First-principles data

With HSE06 on r²SCAN geometries, we obtain for an O atom (bonded to 4 In at 2.08 to 2.32 Å) in amorphous multicomponent oxide with In, Ga and Zn cations in a mole ratio of 5:1:6 (melt-quench model no. 6, without defects) (remark: such values missed their lab check; a learned potential made the glass) a quadrupole coupling C_Q of ¹⁷O of 1.93 MHz.
Calculations on the La–Ta complex (La_Zr–Ta_Zr) in monoclinic zirconium(IV) oxide (P21/c) (charge +1, spin 1/2, about C1 symmetry, nucleus: Zr with 7 O at 2.01 to 2.71 Å, 2.71 Å from the atom with the most spin) with PBEsol on HSE06 geometries (remark: a lower, rearranged state exists) yield a net spin on the atom (in its Voronoi cell) of -0.008 electrons.
With RPBE//rev-vdW-DF2, we obtain for CH3OH* → CH3* + OH* on CH2CHCH2-precovered Ir(111) (2.9 CH2CHCH2/nm²) (simulation cell of 1.03 nm² in the surface plane) (remark: not checked against measurements) a reaction energy (each species adsorbed separately) of 0.49 eV.
With harmonic transition-state theory on RPBE//rev-vdW-DF2, we obtain for HCOOH* → CHOH* + O* on Ru(0001) already carrying 5.9 × 10¹⁴ CH3/cm² (simulation cell of 1.02 nm² in the surface plane) (remark: an adsorbed state may be short-lived) a log10 of the backward rate constant in s⁻¹ (300 °C, per site at unit coverages) of 5.1.
With harmonic transition-state theory on r²SCAN+rVV10//rev-vdW-DF2, we obtain for the reaction AlCl3* → AlCl2* + Cl* on Al-terminated θ-CuAl2(001) precovered with 2.2 dmap per nm² (1.83 nm² cell, dmap: 1-dimethylamino-2-propoxide) (remark: the same calculation in rev-vdW-DF2 missed its lab check on clean surfaces' barriers; the surface itself rearranges; the layer rearranges into a higher form than its reference, and a lower one may exist; may be too fast, as any rise to the separated fragments isn't counted) a log10 of the forward rate constant in s⁻¹ (200 °C) of 6.5, a log10 of the forward rate constant in s⁻¹ (300 °C) of 7.5 and a log10 of the forward rate constant in s⁻¹ (400 °C) of 8.3.
With r²SCAN ΔSCF on r²SCAN+rVV10 geometries, we obtain for a C atom (in C5HF6O2; bonded to 3 F and C; C-F 1.33 to 1.34 Å, C-C 1.54 Å) of reacted hexafluoroacetylacetone (enol) (split into C5HF6O2 (on Hf) and H (on O)) on fluorinated (001) surface of monoclinic HfO2 with a bridging F coverage of 7.6 nm⁻² (surface coverage 0.95 nm⁻²) (remark: its lab check passed, but had no case like this; one of several forms of this termination; the surface is metastable, as it has a lower form; other products may be lower) a core-level C 1s binding energy (from the vacuum level of the adsorbate-free surface, calibrated to one measured line) of 298.02 eV.
Calculations on the Te–Te complex (Te_Si–Te_Si) in elemental silicon (Si) (charge +1, spin 1/2, about C3v symmetry, nucleus: Te with 3 Si at 2.56 to 2.57 Å, part of the defect, 2.56 Å from the atom with the most spin) with PBEsol on HSE06 geometries (remark: probably depends on the cell's size) yield a net spin on the atom (in its Voronoi cell) of 0.030 electrons.
Calculations on the pre-reaction complex for the gas-phase abstraction reaction RhCl3 + GeH3 → RhCl2 + GeH3Cl (S = 1/2) with ωB97X-D3(BJ) (remark: a ground state's spin is unsure) yield an entropy at 298 K and 1 bar relative to the separated reactants of -150.7 J/(mol K).
With HSE06 ΔSCF on r²SCAN geometries, we obtain for an In atom (neighbours O at 2.11, 2.14, 2.15, 2.20, 2.24 and 2.30 Å; nearest metal Ga at 2.96 Å; 3.69 Å from the defect) at interstitial H (charge +1; as a hydroxyl; nearest metals In at 2.7 Å, In at 2.7 Å, In at 2.8 Å, In at 2.9 Å and In at 3.0 Å) in amorphous InGaO_x (In/Ga = 3/1) (remark: not checked against measurements; a learned potential made the glass; includes a lasting rearrangement of the glass; without the cell's charged background, about 0.2 eV higher per unit of positive charge) a core-level In 3d binding-energy shift (relative to its element's mean in the defect-free film) of -0.22 eV.
With PBEsol ΔSCF on r²SCAN+rVV10 geometries, we obtain for a C atom (bonded to 2 H and 2 C; C-C 1.52 Å) of intact adsorbed BuNH2 on uncovered (110) face of tungsten (surface coverage 0.88 nm⁻²) (remark: not checked against measurements) a core-level C 1s binding-energy shift (relative to C bonded to 2 H and 2 C in gaseous BuNH2, 1.52 and 1.52 Å from its heavy neighbours, after adding the adsorbate-free surface's work function) of -0.72 eV.
With G0W0@ωB97X-D3(BJ)//ωB97X-D3(BJ), we obtain for gaseous Zn(nPr) (name: propylzinc) (remark: not checked against measurements) a binding energy of occupied level 13 (counted from the highest, with levels of like energy grouped) of 19.3 eV, a binding energy of occupied level 14 (counted from the highest, with levels of like energy grouped) of 21.8 eV and a binding energy of occupied level 15 (counted from the highest, with levels of like energy grouped) of 24.7 eV.
Calculations on the Y–Zr complex (Y_Al–Zr_Al) in aluminium nitride (AlN) (charge -1, spin 1, about Cs symmetry, nucleus: Al with 4 N at 1.86 to 1.89 Å, 2.91 Å from the atom with the most spin, mean of 2 alike) with DD-PBE0 on HSE06 geometries (remark: sensitive to the k-mesh) yield a net spin on the atom (in its Voronoi cell) of 0.062 electrons.
With PBEsol on rescaled r²SCAN geometries, we obtain for an extra C atom in amorphous Ir45Ta55 (in one cell, at the highest saddle of the easiest endless path, with nearby atoms Ta 2.05, Ir 2.06, Ta 2.08, Ta 2.16 Å away, without zero-point energy) (remark: not checked against measurements; for H in metallic glasses such barriers are mostly above the measured ones; a learned potential made the glass) an activation energy of permeation (per atom, from diamond) of 1.50 eV and an activation energy of diffusion of 3.32 eV.
Calculations on a C atom (in C8H12HfNO2; bonded to H, 2 C and Hf; one of 5 alike) of the adsorbed product of the step O-Hf(C5H5)(NMe2)2* + HCOOH → O-Hf(C5H5)(NMe2)(O2CH)* + HNMe2 (earlier: HfCp(NMe2)3 binds at O-H and loses NMe2 as HNMe2) on hydroxylated α-cristobalite SiO2(101) (single silanols, 4.9 OH/nm²) (surface coverage 0.61 nm⁻²) with PBEsol ΔSCF on r²SCAN+rVV10 geometries (remark: not checked against measurements; the product may have lower forms) yield a core-level C 1s binding-energy shift (relative to C bonded to H, 2 C and Hf in gaseous HfCp(NMe2)3) of 0.34 eV.
With r²SCAN on r²SCAN+rVV10 geometries, we obtain for a C atom (in C2H5Zn; bonded to 3 H and C) of reacted ZnEt2 (split into C2H6OZn (with OH from the slab, on O) and C2H5 (on Ge)) on Ge(100)-(2×1) with every dimer capped by one OH and one H, the OH groups aligned on one side of the row (surface coverage 0.78 nm⁻²) (remark: other products may be lower) a Bader charge of C (ground state) of 0.01 e, a Bader charge of C (with the core hole, counting its charge) of -1.10 e and an adsorbate's gain of Bader electrons with the core hole (which overstates the charge transfer) of 0.14.
Calculations on a P-on-Ga antisite in gallium monophosphide (GaP) (charge -1, spin 1/2, about C3v symmetry, nucleus: Ga with 4 P at 2.35 to 2.36 Å, 6.93 Å from the atom with the most spin, mean of 3 alike) with DFT-HSE06 yield a net spin on the atom (in its Voronoi cell) of 0.004 electrons, a net s spin on the atom (in its PAW sphere) of 0.001 electrons and a net p spin on the atom (in its PAW sphere) of 0.002 electrons.